CdI2-type NiTe2
functional: PBE+D3
remark: D3 may have made this false
m_spin(Ni): 0.00 μ_B